DFT results

crystal & symmetry & case & method & result \\
\hline
ZnSiAsP & I212121 & - & r2SCANh & volume 20.1 Å³/atom \\
CsSnSbTe3 & P3m1 & - & r2SCAN+rVV10 & density 5.72 g/cm³; energy above competing phases 19 meV/atom; cohesive energy 2.94 eV/atom \\
yttrium scandium oxide (YScO2) & R-3m & - & r2SCAN+rVV10 & density 4.15 g/cm³; energy above competing phases 71 meV/atom; cohesive energy 6.77 eV/atom; states at Fermi level 0.16 per eV per atom \\
MgGeTeO6 & P-31c & - & r2SCAN+U, scaled to measurement & energy of Mn²⁺'s emission from r2SCAN+U 2.04 eV \\
magnesium cadmium telluride (MgCd2Te3) & Cc & (010)-oriented surface & band alignment in G0W0 (on r2SCAN's bands) & ionisation energy by G0W0 at the most stable face 6.64 eV; electron affinity by G0W0 4.11 eV \\
intermetallic MgAu5Ga & P4/mmm & - & r2SCAN & formation energy -0.28 eV/atom \\
Mn4Fe3Al & Immm & (114) surface, slab: large & RPBE & adsorption energy of C by RPBE 1.47 eV; adsorption energy of O by RPBE -1.21 eV; adsorption energy of C less that of O by RPBE 2.67 eV \\
magnesium zinc selenide (MgZn2Se3) & Imm2 & - & HSE06 & calculated least direct gap 2.72 eV; calculated band gap with spin-orbit coupling 2.58 eV; density 4.48 g/cm³; energy above competing phases 11 meV/atom \\
silver cadmium indium sulfide (AgCdInS3) & C2221 & - & HSE06+D3 & volume 24.0 Å³/atom \\
α-lanthanum metaborate & - & - & HSE06 & calculated least direct gap 7.46 eV; calculated band gap with spin-orbit coupling 7.46 eV \\
hafnium vanadium nitride (HfVN2) & P63/mmc & - & r2SCAN & calculated band gap 0.00 eV \\
hafnium titanium germanide (HfTi2Ge) & P42/n & - & r2SCAN & largest atomic moment 0.73 μB; magnetisation 0.00 T; size of the spin polarisation at Fermi level 0.00 %; lead of parallel spins over the best other order -40 meV per magnetic atom \\